Computed values

Ag1 Np1 S4 Ti1 (space group Imma, No. 74) was studied in r²SCAN, where its unsigned on-site spin magnetic moment (Np, w/ SOC) equals 3.11 Bohr magnetons, its unsigned on-site spin magnetic moment (Ti, w/ SOC) equals 0.43 Bohr magnetons and its total spin moment (SOC included) equals 3.87 μB per formula unit. Bi2 Mg1 Mn1 O6 (space group R3, No. 146) was studied in r2SCAN+U, where its unsigned on-site spin magnetic moment (Mn, w/ SOC) equals 2.59 Bohr magnetons. Within r2SCAN+rVV10, Cl7 I1 Pu3 (space group P3m1, No. 156) is found to have an unsigned on-site spin magnetic moment (Pu, w/ SOC) of 4.80 Bohr magnetons and a total spin moment (SOC included) of 15.57 μB per formula unit. Pt3 V2 Zn1 (space group P4/mmm, No. 123) was studied in r²SCAN, where its unsigned on-site spin magnetic moment (V, w/ SOC) equals 1.42 Bohr magnetons. In1 Np1 O4 (space group Cmmm, No. 65) was studied in r2SCAN+U, where its unsigned on-site spin magnetic moment (Np, w/ SOC) equals 1.67 Bohr magnetons. Within r²SCAN, Na2 Pu1 S4 U1 (space group P2/m, No. 10) is found to have an unsigned on-site spin magnetic moment (U, w/ SOC) of 2.32 Bohr magnetons, an unsigned on-site spin magnetic moment (Pu, w/ SOC) of 4.67 Bohr magnetons and a total spin moment (SOC included) of 7.73 μB per formula unit. Within r2SCAN+U, Cu1 F7 Fe1 Ra1 (space group C2, No. 5) is found to have an unsigned on-site spin magnetic moment (Cu, w/ SOC) of 0.79 Bohr magnetons and an unsigned on-site spin magnetic moment (Fe, w/ SOC) of 4.02 Bohr magnetons. Within r²SCAN, Ba2 Ga1 O6 Pt1 (space group R-3m, No. 166) is found to have an unsigned on-site spin magnetic moment (Pt, w/ SOC) of 0.24 Bohr magnetons and a total spin moment (SOC included) of 0.73 μB per formula unit. Within r2SCAN+U+rVV10, Au1 F6 Ti1 (space group P-1, No. 2) is found to have an unsigned on-site spin magnetic moment (Au, w/ SOC) of 0.57 Bohr magnetons. TaW2Se4S2 (space group R3m) was studied in r2SCAN+rVV10, where its unsigned on-site spin magnetic moment (Ta, w/ SOC) equals 0.24 Bohr magnetons and its total spin moment (SOC included) equals 0.56 μB per formula unit. Within r²SCAN, Ag2CuPuO6 (space group C2/m) is found to have an unsigned on-site spin magnetic moment (Pu, w/ SOC) of 1.12 Bohr magnetons and a total spin moment (SOC included) of 0.97 μB per formula unit. LaFeWO6 (space group Pc) was studied in r2SCAN+U, where its unsigned on-site spin magnetic moment (Fe, w/ SOC) equals 4.00 Bohr magnetons. O9 Pa1 Rh2 Sr3 (space group C2/m, No. 12) was studied in r²SCAN, where its unsigned on-site spin magnetic moment (Rh, w/ SOC) equals 0.25 Bohr magnetons. Within r2SCAN+rVV10, Cs3LiPu2Se6 (space group C2/m) is found to have an unsigned on-site spin magnetic moment (Pu, w/ SOC) of 3.99 Bohr magnetons and a total spin moment (SOC included) of 7.75 μB per formula unit. Within r2SCAN+rVV10, Cl2 Cs2 I4 Ta1 (space group C2/m, No. 12) is found to have an unsigned on-site spin magnetic moment (Ta, w/ SOC) of 0.50 Bohr magnetons. Fe1 Pd12 Sb3 (space group P4/mmm, No. 123) was studied in r²SCAN, where its unsigned on-site spin magnetic moment (Fe, w/ SOC) equals 3.59 Bohr magnetons and its total spin moment (SOC included) equals 4.12 μB per formula unit. Ba6UO8 (space group Fm-3m) was studied in r2SCAN+U, where its unsigned on-site spin magnetic moment (U, w/ SOC) equals 0.94 Bohr magnetons and its total spin moment (SOC included) equals 1.81 μB per formula unit. Rh6Cu5Sb (space group Cmmm) was studied in r²SCAN, where its unsigned on-site spin magnetic moment (Cu, w/ SOC) equals 0.15 Bohr magnetons and its total spin moment (SOC included) equals 3.55 μB per formula unit. Within r2SCAN+rVV10, Cl8 Li2 Pu1 (space group C2/m, No. 12) is found to have an unsigned on-site spin magnetic moment (Pu, w/ SOC) of 3.66 Bohr magnetons and a total spin moment (SOC included) of 3.84 μB per formula unit. Cm(OH)<sub>2</sub>Br (space group P2<sub>1</sub>/m, No. 11) was studied in r²SCAN, where its Cm-site μ<sub>spin</sub> magnitude (incl. SO coupling) equals 6.31 Bohr magnetons. In1 O8 Pu1 Sc2 (space group Cmmm, No. 65) was studied in r2SCAN+U, where its unsigned on-site spin magnetic moment (Pu, w/ SOC) equals 1.14 Bohr magnetons. Within r2SCAN+rVV10, Br2 Cs2 I4 Re1 (space group C2/m, No. 12) is found to have an unsigned on-site spin magnetic moment (Re, w/ SOC) of 1.89 Bohr magnetons. D019 Fe3Sn (space group P63/mmc) was studied in r²SCAN, where its unsigned on-site spin magnetic moment (Fe, w/ SOC) equals 2.78 Bohr magnetons and its total spin moment (SOC included) equals 8.02 μB per formula unit. Cr1 N1 O5 Ta2 (space group Pc, No. 7) was studied in r2SCAN+U, where its unsigned on-site spin magnetic moment (Cr, w/ SOC) equals 2.44 Bohr magnetons. La3 Ni2 Pt13 (space group P6/mmm, No. 191) was studied in r²SCAN, where its unsigned on-site spin magnetic moment (Ni, w/ SOC) equals 0.31 Bohr magnetons and its total spin moment (SOC included) equals 0.52 μB per formula unit. Within r2SCAN+U+rVV10, Cl5 Mn1 Pu1 (space group C2/c, No. 15) is found to have an unsigned on-site spin magnetic moment (Mn, w/ SOC) of 4.35 Bohr magnetons, an unsigned on-site spin magnetic moment (Pu, w/ SOC) of 4.56 Bohr magnetons and a total spin moment (SOC included) of 9.85 μB per formula unit. Within r²SCAN, Na2PuF8 (space group I4/mmm) is found to have an unsigned on-site spin magnetic moment (Pu, w/ SOC) of 1.84 Bohr magnetons and a total spin moment (SOC included) of 1.89 μB per formula unit. Ir1 Mn5 (space group C2/m, No. 12) was studied in r²SCAN, where its unsigned on-site spin magnetic moment (Ir, w/ SOC) equals 0.17 Bohr magnetons. Within r2SCAN+rVV10, CsPuCl14 (space group C2) is found to have an unsigned on-site spin magnetic moment (Pu, w/ SOC) of 2.91 Bohr magnetons and a total spin moment (SOC included) of 2.67 μB per formula unit. Ge1 H1 Pt1 Pu1 (space group P-6m2, No. 187) was studied in r²SCAN, where its unsigned on-site spin magnetic moment (Pu, w/ SOC) equals 4.32 Bohr magnetons. Within r²SCAN, Ca2 P4 Pu1 U1 (space group P2/m, No. 10) is found to have an unsigned on-site spin magnetic moment (U, w/ SOC) of 1.52 Bohr magnetons, an unsigned on-site spin magnetic moment (Pu, w/ SOC) of 4.26 Bohr magnetons and a total spin moment (SOC included) of 5.74 μB per formula unit. Within r²SCAN, Co1 Fe6 Pt1 (space group P4/mmm, No. 123) is found to have an unsigned on-site spin magnetic moment (Co, w/ SOC) of 1.98 Bohr magnetons, an unsigned on-site spin magnetic moment (Pt, w/ SOC) of 0.58 Bohr magnetons and a total spin moment (SOC included) of 19.18 μB per formula unit.